DFT results

Task: estimate the PBEsol result for Sb substituting for Te in AgAlTe2 [R-3m] (1 in 14).
Answer: electronic DOS in a window of about ±0.4 eV centered on the Fermi energy 0.377 states/eV per atom